First-principles data

| compound | space group | system | method | remark | result |
|---|---|---|---|---|---|
| Si(100)-(2×1), with one Cl on each dimer atom | - | etch step Cl(g) → Cl (on its neighbour Si), with none of the surface's bonds parted (the first reaction of Cl• near the Si-Si back bond of (*O)(*Si)(*SiCl)SiCl; O inserted in one of its back bonds), 1.18 nm² cell | rev-vdW-DF2//r2SCAN+rVV10 | r2SCAN+rVV10 missed its lab check on barriers; a structure isn't fully relaxed; another bond may react more easily; its electronic state is in doubt; semilocal DFT tends to lower or remove radicals' barriers; the etchant has already bound at the start; the path was followed in a higher electronic state; the saddle covers only part of the step; the saddle may be that of another motion | reverse barrier 0.07 eV |
| a-Ga-Zn-O (cation ratio Ga:Zn = 5:1) | - | O atom (bonded to 3 Ga; 3.44 Å from the defect) at an O vacancy (charge 0; the missing O was bonded to 3 Ga; nearest metals Ga at 1.4 Å, Ga at 1.6 Å, Ga at 2.6 Å, Ga at 3.3 Å and Ga at 3.3 Å) | r2SCAN | such values missed their lab check; a learned potential made the glass; includes a lasting rearrangement of the glass | quadrupole coupling C_Q of ¹⁷O 4.19 MHz; field-gradient asymmetry η 0.10 |
| zinc-blende InP | F-43m | Cd on In's site next to a vacancy of P, in its lowest form at each charge | r2SCAN | - | lowest principal value of the elastic dipole (positive if it expands the crystal) (charge 0) -9.1 eV; middle principal value of the elastic dipole (positive if it expands the crystal) (charge 0) -3.2 eV; highest principal value of the elastic dipole (positive if it expands the crystal) (charge 0) -2.4 eV |
| amorphous Ga2O3 | - | Ga atom (bonded to 4 O; 3.95 Å from the defect) at an O vacancy holding one H (charge +1; as H on metal; the missing O was bonded to 3 Ga; nearest metals Ga at 1.7 Å, Ga at 1.9 Å, Ga at 2.8 Å, Ga at 2.9 Å and Ga at 3.2 Å) | LAK on r2SCAN geometries | such values missed their lab check; a learned potential made the glass | quadrupole coupling C_Q of ⁷¹Ga 17.2 MHz |
| clean molybdenum (110) surface | - | reaction CCTBA → CO* + C11H10Co2O5* (dissociative adsorption), 1.12 nm² cell | r2SCAN+rVV10 | the saddle may be that of another motion | Co-C distance at the transition state (a bond that the reaction breaks) 2.91 Å; lower bound on the transition state's imaginary frequency 31 cm-1 |
| reaction Ti(CH3)2Cp2* → Ti(CH2)(CH3)Cp2* + H* on Si-terminated C54-TiSi2(111) precovered with 13.2 H per nm² | - | 1.82 nm² cell | harmonic transition-state theory on rev-vdW-DF2 | this method missed its lab check on clean surfaces' barriers; the surface itself rearranges; the layer rearranges into a lower form than its reference; the layer has a lower arrangement that the search missed; the barrier may be too high, as the path starts above the reactants' lowest state; counts from the reactant's rearranged layer; the top may be too high, as its layer is in a higher form than the reactant's; the search may have missed a lower arrangement of the layer; may include a further rebuilding of the surface; only an estimate, as no saddle converged; may be too fast, as any rise to the separated fragments isn't counted | log10 of the forward rate constant in s⁻¹ (200 °C) -8.4; log10 of the forward rate constant in s⁻¹ (300 °C) -4.8; log10 of the forward rate constant in s⁻¹ (400 °C) -2.2 |
| interstitial F in amorphous Ga-Zn oxide (Ga:Zn = 1:2) | - | at a site where it rests at charge -1 as a fluoride ion, with F bonded to Ga at 1.92 Å, Zn at 2.25 Å, Zn at 2.31 Å, Fermi level at the conduction band minimum, against ½F2 | HSE06 (relaxed in HSE06) | a learned potential made the glass; not checked against measurements; one site in one model; includes a lasting rearrangement of the glass | formation energy (charge -1) -3.08 eV |
| clean rhodium (111) surface | - | reaction CCTBA → CO* + C11H10Co2O5* (dissociative adsorption), 0.99 nm² cell | r2SCAN+rVV10 | other bonds change too; r2SCAN+rVV10's magnetism here may be an artefact | zero-point correction to the reaction energy (from the separated reactants to the product) -0.08 eV |
| tetragonal (P42/nmc) Hf0.75Zr0.25O2 with Y on 12.5% of the cation sites and compensating vacancies on 3.12% of the O sites | - | stress-free, one quasi-random Hf21Zr7Y4O62 cell | HSE06 | the same calculation in r2SCAN+rVV10 missed its lab check | mean static permittivity (at fixed strain) 36.5; lowest principal static permittivity (at fixed strain) 24.9; middle principal static permittivity (at fixed strain) 36.0; highest principal static permittivity (at fixed strain) 48.6 |
| HfZrO4 (hafnium zirconate) | Pc | Al–La defect pair (Al_Zr–La_Zr), polar orthorhombic phase, Hf and Zr in alternate (001) planes, charge -1, spin 1/2, about C1 symmetry, nucleus: Hf with 7 O at 2.05 to 2.21 Å, 2.21 Å from the atom with the most spin | HSE06 | this charge is never the stable one | net spin on the atom (in its Voronoi cell) -0.013 electrons; net s spin on the atom (in its PAW sphere) -0.001 electrons; net p spin on the atom (in its PAW sphere) -0.001 electrons; net d spin on the atom (in its PAW sphere) -0.013 electrons |
| otherwise hydrogen-terminated Ge(110) surface | - | reaction GeCl3* + H* → GeCl2* + HCl(g) (elimination from an adsorbed fragment; the group's Cl leaves with the other site's H) at two bonded surface atoms (Ge-GeCl3 and Ge-H), 1.36 nm² cell | HSE06-D3(BJ)//r2SCAN+rVV10 with a ωB97M-V cluster correction | not checked against measurements | reaction energy (to the separated products) 2.41 eV; reaction energy (to the adsorbed products, before desorption) 2.16 eV; desorption energy of the gaseous product 0.25 eV |
| RhSi (rhodium monosilicide) | Pnma | Na diffusion by exchange with a vacancy, on Si's site, paired with a vacancy of Si, axes b < a < c, rich limits set by the pure elements or spontaneous vacancies, ignoring other compounds | r2SCAN | this method missed its lab check; diffusion in real samples may be far faster | activation energy of diffusion with equilibrium vacancies (Rh-rich) 2.02 eV; activation energy of diffusion with equilibrium vacancies (Si-rich) 3.71 eV |
| N-doped Pca2₁ Hf0.5Zr0.5O2 with N substituting on 3.12% of the anion sublattice and compensating O vacancies on 1.56% of O sites | - | (111) film at +2% biaxial strain, one quasi-random Hf16Zr16O61N2 cell | r2SCAN+rVV10 | - | volume per cation site 34.41 Å³; mean polar displacement of the anions from their fluorite sites 0.254 Å; mean in-plane stress (positive if tensile) 6.9 GPa |
| 2H-molybdenum(IV) sulfide | - | C–F defect pair (C_S–F_S), 2H polytype, at the measured lattice, charge -1, Cs symmetry, local vibrational mode: the highest of 4 | r2SCAN | - | harmonic wavenumber 722 cm-1; harmonic wavenumber (¹³C in place of ¹²C at the defect's C) 696 cm-1 |
| monoclinic ZrO2 | P21/c | C on O's site next to Ga on Zr's site, charge 0, spin 1/2, on the O site with 3 Zr at a mean 2.09 Å, about C1 symmetry, nucleus: C with 1 O at 1.43 Å, 1 Ga at 1.92 Å and 2 Zr at 2.21 to 2.76 Å, part of the defect and with the most spin | HSE06 | this charge is never the stable one | isotropic ¹³C hyperfine coupling a 99.7 MHz; axial ¹³C hyperfine coupling b (A∥ = a + 2b) 66.7 MHz; net spin on the atom (in its Voronoi cell) 0.726 electrons; net s spin on the atom (in its PAW sphere) 0.026 electrons; net p spin on the atom (in its PAW sphere) 0.362 electrons |
| hydrogenated amorphous silicon, with 10% H (modelled as H12Si108) | - | reaction Si-Si + HBr → Si-Br + H-Si of one molecule with one Si-Si bond, at one 2.43 Å bond picked for a low transition state, with the attacked Si bonded to 4 Si, and the leaving Si to 4 Si at angles of 94°, 104° and 126° to the bond | transition-state theory on r2SCAN+rVV10 | not checked against measurements; a learned potential made the glass; no tunnelling or back reaction | log10 of the prefactor in s⁻¹ (including the zero-point term, 25 °C) 13.6; log10 of the rate constant in s⁻¹ (once the molecule is beside the bond, 400 °C) 10.1; log10 of the prefactor in s⁻¹ (including the zero-point term, 400 °C) 12.8; log10 of the rate constant in s⁻¹ (once the molecule is beside the bond, 900 °C) 11.1; log10 of the prefactor in s⁻¹ (including the zero-point term, 900 °C) 12.6 |
| aqueous H3O⁺ attack on the Si-O bond of the Si(CH2Cl)(CH3)2-OSiH3 cluster (silylated oxide or low-k film model) by acid hydrolysis | - | 3 further explicit waters, etchant at 1 mol/L, direct path with no adduct | ωB97M-V/SMD//B3LYP-D4 | this method missed its lab check; probably too high, as the hydronium must stay beside the bond | Gibbs energy of the reactant complex relative to the separated reactants (25 °C) 35.8 kJ/mol; Gibbs energy of the transition state relative to the separated reactants (Si-O forms, Si-O breaks and H transfer, 25 °C) 96.9 kJ/mol; Gibbs energy of the product complex relative to the separated reactants (25 °C) 53.5 kJ/mol |
| isolated Al adatom on Cu(100) under 3% biaxial compressive strain | - | - | RPBE | not checked against measurements | hopping diffusion barrier in the easiest direction 0.464 eV; barrier for exchange with a surface atom 0.649 eV |
| orthorhombic Pca2_1 ZrO2:Sc (6.25% of cation sites) with compensating vacancies on 1.56% and additional uncompensated vacancies on 3.12% of the O sites | - | stress-free, one quasi-random Zr30Sc2O61 cell, uniform polarization reversal through the tetragonal structure | LDA | the same calculation in r2SCAN+rVV10 missed its lab check; probably an upper bound; real films switch at far lower fields | intrinsic coercive field from the path's steepest slope (forward) 10.1 MV/cm; intrinsic coercive field from the path's steepest slope (backward) 8.5 MV/cm |
| a-InGaZnO (In:Ga:Zn = 2:1:3) | - | O atom (bonded to 1 In and 3 Zn at 1.93 to 2.12 Å), defect-free, quenched sample 6 | r2SCAN | such values missed their lab check; a learned potential made the glass | quadrupole coupling C_Q of ¹⁷O 1.07 MHz; field-gradient asymmetry η 0.88 |
| protolytic cleavage of a ligand from InCl3 by CH3C(O)OH yielding In(CH3C(O)O)Cl2 and HCl in the gas phase | - | - | ωB97X-D3(BJ) | - | In-O distance (new bond in the first product) 2.16 Å; In-O Mayer bond order (new bond in the first product) 1.01; Hirshfeld charge on the In in the first product 0.69 e; H-Cl distance (new bond in the second product) 1.28 Å; H-Cl Mayer bond order (new bond in the second product) 0.99 |
| adsorbate-free Au(111) surface | - | ordered monolayer of the thiol C11H22S (R-SH → RS* + ½ H2, R = undec-10-enyl), 4.58 molecules per nm², 1 per cell | rev-vdW-DF2 | without the metal adatoms that real thiolates bind; without the herringbone reconstruction | number of gauche bonds in the tails 0 per cell; mean number of bonds to the surface 2 per molecule; mean bond length from the molecule's S to the surface's Au 2.49 Å |
| amorphous In-Ga-Zn oxide (In:Ga:Zn = 1:3:6) | - | O atom (bonded to 4 Zn; 3.22 Å from the defect) at interstitial H (charge +1; as a hydroxyl; nearest metals Zn at 2.3 Å, Zn at 2.4 Å, Ga at 2.5 Å, Zn at 2.6 Å and Ga at 2.7 Å) | LAK on r2SCAN geometries | such values missed their lab check; a learned potential made the glass | quadrupole coupling C_Q of ¹⁷O -2.93 MHz |
| entrance-channel complex of the gas-phase Hf(CH3O)4 + O → Hf(CH3O)3(HCHO) + OH abstraction | - | triplet | PW6B95-D3(BJ)//ωB97X-D3(BJ) | not checked against measurements | enthalpy at 298 K relative to the separated reactants -50.1 kJ/mol |